DFT results

low-density non-crystalline InGaZnO4 (mass density 4.75 g/cm³), O atom (bonded to 1 Ga and 2 Zn at 1.86 to 1.96 Å), sample 2, generated by quenching, no defect introduced by DFT (r2SCAN) (remark: such values missed their lab check; a learned potential made the glass) => ¹⁷O NMR quadrupolar coupling parameter C_Q 4.50 MHz, η_Q 0.42